*Mo(NH3)(CO)3 → *Mo(NH3)(CO)2 + *CO on β-Mo2N(001) (Mo/N-terminated) | r2SCAN+rVV10//rev-vdW-DF2 (remark: this method puts whole depositions too far uphill; the surface itself rearranges) | reaction energy for separately adsorbed reactants and products -0.57 eV
the reaction Rh(CF3C(O)CC(CF3)O)* → Rh* + CF3C(O)CC(CF3)O* on Rh(211) | optB88-vdW//rev-vdW-DF2 (remark: this method puts whole depositions too far uphill) | reaction energy for separately adsorbed reactants and products 0.38 eV
amorphous AlN, reaction Al-N + HF → Al-F + H-N of one molecule with one Al-N bond, at one 2.09 Å bond picked for a low transition state, with the attacked Al bonded to 4 N, and the leaving N to 4 Al at angles of 107°, 107° and 130° to the bond | r2SCAN on r2SCAN+rVV10 geometries (remark: the same calculation in r2SCAN+rVV10 missed its lab check on reaction energies; a learned potential made the glass; other bonds change too; the search is unsure in glasses with a metal; the molecule falls apart with no barrier) | E(product) − E(empty glass) − E(free molecule) -2.06 eV
amorphous Ta2O5 with 4.7 OH per nm², reaction MoCl5 → MoCl4* + Cl* at a full inhibitor layer of butanethiol (bound by BuSH + OH* → C4H9S* + H2O; 3.1 per nm²), 1.27 nm² cell | rev-vdW-DF2//r2SCAN+rVV10 (remark: not checked against measurements; one patch of a glass that a learned potential made; other bonds change too; the slab has a lower form) | reaction energy before product desorption, relative to the separated reactants -0.33 eV
Ta(CH3NCH2)* dissociation to Ta* + CH3NCH2* over Si-terminated TaSi2(10-12) | optB88-vdW//rev-vdW-DF2 (remark: this method puts whole depositions too far uphill) | reaction energy for separately adsorbed reactants and products 0.75 eV
Cu(100) with 1.0×10¹⁴ cm⁻² F adsorbed on the terrace, etch step *Cu + *F → CuF(g) (the Cu is an adatom, and takes F from the terrace), 1.01 nm² cell | RPBE//r2SCAN+rVV10 (remark: not checked against measurements) | reaction energy including product desorption 2.03 eV | reaction energy to the adsorbed products, before desorption 0.02 eV | desorption energy of the product molecule 2.01 eV
bare Mo(110), reaction [C2H5O]* + Mo(NtBu)2(NMe2)2 → NMe2* + [C2H5O]Mo(NtBu)2(NMe2) (Mo(NtBu)2(NMe2)2 = bis(tert-butylimido)bis(dimethylamido)molybdenum) at a full inhibitor layer of ethanol (bound by EtOH → C2H5O* + ½ H2; 5.9 per nm²), 1.54 nm² cell | optB88-vdW//r2SCAN+rVV10 (remark: not checked against measurements; the separated products may be too high) | E(separated products) − E(separated reactants) 1.34 eV
a-Al2O3 with an OH site density of 7.2 sites/nm², reaction O-H* + Ru(PhEt)(Et-chd) → O-Ru(PhEt)(Et-chd·H)* (Ru(PhEt)(Et-chd) = (1-ethyl-1,4-cyclohexadiene)(ethylbenzene)ruthenium), 1.11 nm² cell | optB88-vdW//r2SCAN+rVV10 (remark: not checked against measurements; one patch of a glass that a learned potential made; the slab has a lower form) | reaction energy before product desorption, relative to the separated reactants -0.58 eV
decomposition of the NH adsorbate to H and N adatoms on mixed Al/Ir-terminated IrAl(110) | r2SCAN+rVV10//rev-vdW-DF2 (remark: not checked against measurements) | reaction energy for separately adsorbed reactants and products 0.35 eV
the reaction MoCl2* + H* → MoCl* + HCl* on Si-terminated Mo3Si(110) | RPBE//rev-vdW-DF2 (remark: this method puts whole depositions too far uphill) | reaction energy for separately adsorbed reactants and products 0.68 eV
reaction Ru(acac)2* + H* → Ru(acac)* + Hacac* on Ru/Si-terminated CsCl-type RuSi(110), Hacac: acetylacetone (enol), acac: acetylacetonate | r2SCAN+rVV10//rev-vdW-DF2 (remark: this method puts whole depositions too far uphill) | reaction energy for separately adsorbed reactants and products 0.71 eV
the reaction Ti(NH2)CpCl2* → Ti(NH2)CpCl* + Cl* on N/Ti-terminated TiN(100) | rev-vdW-DF2 (remark: this method puts whole depositions too far uphill) | reaction energy for separately adsorbed reactants and products -0.17 eV
elementary step cyclo[C(CH3)(SiCl3)CHCHCHCH]* → cyclo[C(CH3)(SiCl2)CHCHCHCH]* + Cl* over Si-terminated PtSi(011) (lattice parameters b < a < c) | optB88-vdW//rev-vdW-DF2 (remark: not checked against measurements) | reaction energy for separately adsorbed reactants and products -1.40 eV
splitting of MoO(OH)Cl2* into MoOCl2* and OH* on the Mo5Si3(110) surface with silicon as the outermost layer | rev-vdW-DF2 (remark: this method puts whole depositions too far uphill; a bond is so stretched that an adsorbate may be little more than its pieces) | reaction energy for separately adsorbed reactants and products -0.13 eV
a-SiO2 with an OH site density of 4.1 sites/nm², reaction O-H* + HfCp(NMe2)3 → O-Hf(C5H5)(NMe2)2* + HNMe2 (HfCp(NMe2)3 = (cyclopentadienyl)tris(dimethylamido)hafnium) at a full inhibitor layer of 1,2,4-triazole (bound by triazole + OH* → C2H2N3* + H2O; 3.4 per nm²), 1.45 nm² cell | HSE06-D3(BJ)//r2SCAN+rVV10 (remark: not checked against measurements; one patch of a glass that a learned potential made; the slab has a lower form) | E(separated products) − E(separated reactants) -0.05 eV
reaction H2* + Br* → HBr* + H* on Si/Ti-terminated C54-TiSi2(131) (axes a < b < c) | optB88-vdW//rev-vdW-DF2 (remark: not checked against measurements) | reaction energy for separately adsorbed reactants and products 2.11 eV
a-HfO2 with an OH site density of 6.7 sites/nm², reaction O-[C3H9Si]* + Hf(NMe2)4 → O-Hf(NMe2)3* + [C3H9Si]NMe2 (Hf(NMe2)4 = tetrakis(dimethylamido)hafnium) at a full inhibitor layer of chlorotrimethylsilane (bound by SiMe3Cl + H* → SiC3H9* + HCl; 2.5 per nm²), less one molecule per cell,, 1.19 nm² cell | rev-vdW-DF2//r2SCAN+rVV10 (remark: not checked against measurements; one patch of a glass that a learned potential made; other bonds change too) | reaction energy before product desorption, relative to the separated reactants -1.17 eV | E(separated products) − E(separated reactants) -0.54 eV
the reaction SiN* → N* + Si* on Ru(10-15) | rev-vdW-DF2 (remark: not checked against measurements) | reaction energy for separately adsorbed reactants and products -0.68 eV
SiClF(a) → SiCl(a) + F(a) on the Si-terminated (112) face of the tetragonal polymorph of MoSi2 | RPBE//rev-vdW-DF2 (remark: not checked against measurements; the surface itself rearranges) | reaction energy for separately adsorbed reactants and products -0.29 eV
hydroxylated ZrO2(-111) in the monoclinic phase, with 4.5 bridging OH/nm², reaction C4H10O3P* + H2O → BuPO3H2 + OH* at a full inhibitor layer of butylphosphonic acid (bound by BuPO3H2 + OH* → PC4H10O3* + H2O; 4.5 per nm²), 1.33 nm² cell | optB88-vdW//r2SCAN+rVV10 (remark: r2SCAN+rVV10 missed its lab check on layers' densities and losses; the reference surface relaxed to a lower form) | reaction energy before product desorption, relative to the separated reactants 0.33 eV
NH3(ads) → NH2(ads) + H(ads) on Si-terminated RhSi(011) (MnP type, axes b < a < c) | optB88-vdW//rev-vdW-DF2 (remark: not checked against measurements) | reaction energy for separately adsorbed reactants and products -0.13 eV
dissociation of adsorbed C2H5 into adsorbed C2H4 and H on Ir(211) | rev-vdW-DF2 (remark: not checked against measurements) | reaction energy for separately adsorbed reactants and products -0.71 eV
WCl5* + Al* → WCl4* + AlCl* on W(110) | RPBE//rev-vdW-DF2 (remark: this method puts whole depositions too far uphill) | reaction energy for separately adsorbed reactants and products -0.99 eV
the reaction O2* → 2 O* on Pt(111) | RPBE//rev-vdW-DF2 (remark: not checked against measurements) | reaction energy for separately adsorbed reactants and products -1.62 eV
amorphous-phase Al3O3N, reaction Al-N + H2O → Al-OH + H-N of one molecule with one Al-N bond, at one 1.82 Å bond picked as typical, with the attacked Al bonded to 2 O and 2 N, and the leaving N to 4 Al at angles of 106°, 115° and 127° to the bond | PBE0-D3(BJ) on r2SCAN+rVV10 geometries (remark: the same calculation in r2SCAN+rVV10 missed its lab check on reaction energies; a learned potential made the glass; other bonds change too; the search is unsure in glasses with a metal; the attacked bond doesn't fully break) | E(product) − E(empty glass) − E(free molecule) 0.02 eV
*CH2NH → *CHNH + *H on the Al/Sc-terminated Al3Sc(111) facet | optB88-vdW//rev-vdW-DF2 (remark: not checked against measurements) | reaction energy for separately adsorbed reactants and products 0.12 eV
the reaction SiCl2N(C(CH3)(NCH3))(CH3)* → Me-amd* + SiCl2* on Ni/Si-terminated NiSi(010) (axes b < a < c), Me-amd: N,N'-dimethylacetamidinate | r2SCAN+rVV10//rev-vdW-DF2 (remark: not checked against measurements) | reaction energy for separately adsorbed reactants and products -0.77 eV
surface step SiHOC(CH3)(CHC(CH3)(O))* → acac* + SiH* on the Co/Si-terminated CoSi(100) surface, acac: acetylacetonate | r2SCAN+rVV10//rev-vdW-DF2 (remark: not checked against measurements; the slab's lower magnetic state isn't used) | reaction energy for separately adsorbed reactants and products 0.43 eV
2×1-reconstructed Si0.5Ge0.5(100) surface, one H per dimer atom, etch step F2(g) → 2 F (together on its neighbour Si), with the surface's Ge-Si and Si-H parted (the first reaction of F2 near the Ge-Si dimer bond of (*Si)2(*SiH)GeH), at a site where one Ge atom starts bonded to H at 1.54, Si at 2.40, Si at 2.41, Si at 2.44 Å, 1.22 nm² cell | HSE06-D3(BJ)//r2SCAN+rVV10 (remark: not checked against measurements; one random arrangement of the alloy; other bonds change too) | ΔE_rxn (separated reactants → product) -7.31 eV
hydrogen transfer from adsorbed CH3O to the Si-terminated HfSi(210) surface (b < c < a setting) to form adsorbed HCHO | r2SCAN+rVV10//rev-vdW-DF2 (remark: not checked against measurements) | reaction energy for separately adsorbed reactants and products 0.54 eV
otherwise H-covered 4H-SiC(000-1), reaction SiH2(g) → SiH2* (addition to dangling bonds; one Si atom bonds to the bare site) at a bare C atom, a neighbouring C bears H, 0.98 nm² cell | RPBE//r2SCAN+rVV10 (remark: not checked against measurements; a structure isn't fully relaxed) | reaction energy ΔE, separated reactants → product -2.70 eV
*RhCl3 → *RhCl2 + *Cl on the Al/Rh-terminated RhAl(110) facet | RPBE//rev-vdW-DF2 (remark: this method puts whole depositions too far uphill) | reaction energy for separately adsorbed reactants and products -0.97 eV